r2SCAN run on tetragonal HfPdCu in P4/nmm, No. 129 finished: lattice constant a = 3.390 Å, lattice constant c = 8.341 Å